{"compound": "Na2CuTaS4", "space_group": "I-42m, tetragonal", "method": "DFT-HSE06", "volume [Å³/atom]": 24.4}
{"compound": "SrZnCu2As2", "space_group": "P-3m1, trigonal", "method": "BEEF-vdW", "formation energy [eV/atom]": -0.39}
{"compound": "PtSeTe", "space_group": "P-3m1, trigonal", "method": "DFT-HSE06", "density of states within about 0.2 eV of the Fermi level [states/eV per atom]": 0.338}
{"compound": "Sr3Y2O6", "space_group": "I4/mmm", "method": "DFT-PBEsol", "computed band gap [eV]": 2.63}
{"compound": "Mg2SnGeSe6", "space_group": "R3", "method": "DFT-r2SCAN", "lattice constant a [Å]": 6.700, "lattice constant c [Å]": 18.19, "density [g/cm³]": 5.028, "mean distance to the nearest neighbour [Å]": 2.605}
{"compound": "Mg2CdZnTe4", "space_group": "Amm2", "method": "DFT-PBEsol", "lowest optical phonon at the zone centre (negative if imaginary) [cm⁻¹]": 28.71, "mean electronic relative permittivity": 7.101, "mean lattice thermal conductivity at 300 K [W/(m K)]": 5.063, "mean lattice thermal conductivity at 300 K with a single isotope of each element [W/(m K)]": 5.172, "long-wavelength refractive index (mean over directions)": 2.665}
{"compound": "ZrTiSb", "space_group": "P4/nmm", "method": "PBEsol+DMFT", "largest lasting moment of a d shell in the paramagnet [μB]": 0.298, "largest instantaneous moment of a d shell [μB]": 1.685, "mass enhancement of the quasiparticles": 1.249}
{"compound": "Cs2Hg3Sn2S8", "space_group": "P-1, triclinic", "method": "DFT-HSE06", "remark": "without LO-TO splitting", "highest zone-center phonon frequency [cm-1]": 365}
{"compound": "Ti5Ge", "space_group": "Cmmm", "method": "DFT-PBEsol", "electron-phonon coupling constant λ": 0.528, "electrons' mean free path at 300 K [nm]": 2.010}
{"compound": "InSbS3", "space_group": "C2/m, monoclinic", "system": "under biaxial strain of +0.5% in the (100) plane", "method": "DFT (LDA)", "volume [Å³/atom]": 23.4}
{"compound": "V3TiRh2", "space_group": "P4mm, tetragonal", "method": "DFT (LDA)", "density of states within about 0.2 eV of the Fermi level [states/eV per atom]": 1.187}
{"compound": "Mg2Sc3Ag", "space_group": "P4/mmm, tetragonal", "method": "PET-OMat-S (machine-learned potential)", "shear modulus (Hill average) [GPa]": 24.66, "Young's modulus (Hill average) [GPa]": 64.23, "elastic constant C11 [GPa]": 72.09, "elastic constant C12 [GPa]": 50.10, "elastic constant C13 [GPa]": 46.50, "elastic constant C33 [GPa]": 60.38}
{"compound": "Al2PSb", "space_group": "R3m, rhombohedral", "method": "HISS+SOC", "computed band gap [eV]": 0.98}
{"compound": "In2Sc2AlN5", "space_group": "R3m, rhombohedral", "method": "BEEF-vdW", "volume [Å³/atom]": 11.6}
{"compound": "LiIrS2", "space_group": "P-3m1", "method": "rev-vdW-DF2", "remark": "doubtful", "mean electron effective mass [m_e]": 0.43}
{"compound": "Ba2La2NaAgS6", "space_group": "Amm2", "method": "AM05", "remark": "doubtful: it includes the strain energy of another functional's geometry", "energy of mixing from BaLaAgS3 and BaLaNaS3 in the Cmcm structure [meV/atom]": 0.001}